| crystal | space group | method | bulk modulus [GPa] |
|---|---|---|---|
| orthorhombic Mn5Ir | Amm2 | DFT (r2SCAN) | 111 |